Calculated properties

BLYP gives monoclinic Li₂CdGeS₃Se in Cm, no. 8 (remark: doubtful: it includes the strain energy of another functional's geometry) a formation energy of -0.90 eV/atom. HSE06 hybrid DFT gives monoclinic TiVPt₂Se₈ in P2/m, no. 10 (remark: doubtful: it includes the strain energy of another functional's geometry) a formation energy of -0.72 eV/atom. RPA@r²SCAN predicts that Cu2GeO3 in Imm2 has a formation energy of -1.04 eV/atom. DFT (PBEsol) gives rhombohedral TiWCN in R3m, no. 160 a formation energy of -0.79 eV/atom. vdW-DF3-opt2 predicts that HfSnPtS6 in P3m1 has a formation energy of -0.92 eV/atom. HSE06 hybrid DFT predicts that tetragonal MgPd₅Hg₂ in I4/mmm, no. 139 has a formation energy of -0.51 eV/atom. r2SCAN meta-GGA predicts that NaLa2TlSe3S in P1 has a formation energy of -1.86 eV/atom. HSE06 hybrid DFT gives orthorhombic RuRhNiCu in Cmm2, no. 35 a formation energy of 0.34 eV/atom. PET-OMat-S (machine-learned potential) predicts that orthorhombic Au₃Cu₃Sn₂ in Pmmm, no. 47 has a formation energy of -0.02 eV/atom. r2SCAN meta-GGA predicts that VCuCd2 in P4/mmm has a formation energy of 0.18 eV/atom. HSE06 hybrid DFT gives monoclinic ordered MgPt₅As₁.₅P₀.₅ in C2, no. 5 (remark: doubtful: it relaxed to a cell whose proportions differ from the given one's by over 8%) a formation energy of -0.47 eV/atom. rev-vdW-DF2 gives C8H4I2O2 in C2/c (remark: doubtful: it includes the strain energy of another functional's geometry) a formation energy of -0.07 eV/atom. MACE-MPA-0 (machine-learned potential) predicts that tetragonal Sc₄RuCo in P4/mmm, no. 123 has a formation energy of -0.36 eV/atom. PET-OMat-S (machine-learned potential) predicts that Pb3P4 in P-43m has a formation energy of 0.37 eV/atom. HSE06 hybrid DFT predicts that tetragonal WCoNi₂Ge₂ in P4mm, no. 99 has a formation energy of -0.08 eV/atom. DFT-LDA gives rhombohedral MgPb₄S₃Se₂ in R3m, no. 160 (remark: doubtful: it includes the strain energy of another functional's geometry) a formation energy of -0.52 eV/atom. MS1 predicts that Al3Cu2Co2 in C2/m (remark: doubtful: it includes the strain energy of another functional's geometry) has a formation energy of -0.22 eV/atom. MACE-MPA-0 (machine-learned potential) gives orthorhombic ordered SnCdS₁.₅Se₀.₅ in Pmm2, no. 25 a formation energy of -0.39 eV/atom. DFT (PBEsol) gives rhombohedral Mn₄GaPb₃ in R3, no. 146 a formation energy of 0.45 eV/atom. DFT (PBEsol) gives monoclinic Nb₂Mo₅ in C2/m, no. 12 a formation energy of -0.10 eV/atom. r2SCAN meta-GGA predicts that trigonal Fe₃Co₄Mn₃ in P3m1, no. 156 has a formation energy of 0.15 eV/atom. r2SCAN meta-GGA gives orthorhombic LuTaO₄ in Cmc2₁, no. 36 a formation energy of -3.45 eV/atom. PET-OMAD-S (machine-learned potential) gives monoclinic Ca₃Ag₂AsP₃ in Cm, no. 8 a formation energy of -0.71 eV/atom. DFT (PBEsol) gives orthorhombic SrCuMnGe₂ in F222, no. 22 (F222 site ordering) (remark: not the ground state) a formation energy of -0.32 eV/atom. vdW-DF predicts that Co2NiCu2Al5 in Cm (remark: doubtful: it includes the strain energy of another functional's geometry) has a formation energy of -0.35 eV/atom. LAK gives Sc3As2Te in P-3m1 a formation energy of -1.36 eV/atom. DFT (PBEsol) predicts that rhombohedral MoRu₃Ge₄ in R3, no. 146 has a formation energy of -0.26 eV/atom. SevenNet-l3i5 (machine-learned potential) gives CaInNO in Pca21 a formation energy of -1.30 eV/atom. DFT (PBEsol) predicts that Hf2FePtSb2 in I-42d has a formation energy of -0.77 eV/atom. optPBE-vdW gives triclinic YSc₂Hf₃C₅N in P1, no. 1 (remark: doubtful: it includes the strain energy of another functional's geometry) a formation energy of -0.94 eV/atom. MACE-MPA-0 (machine-learned potential) predicts that monoclinic CuO in C2/m, no. 12 has a formation energy of -0.64 eV/atom. As measured, CuO (tenorite, C2/c) has a formation enthalpy of -157.3 kJ/mol (298 K). DFT-LDA gives tetragonal LiMnBi in P4/nmm, no. 129 (remark: not the ground state; doubtful: it includes the strain energy of another functional's geometry) a formation energy of 0.28 eV/atom.